DFT-HSE06 run on GeBi2Te4 (R-3m) finished: calculated widest band gap in the vicinity of the Fermi level = 1.058 eV, calculated energy gap between occupied and unoccupied states = 1.058 eV [experiment: band gap = 0.2 eV (0 K)]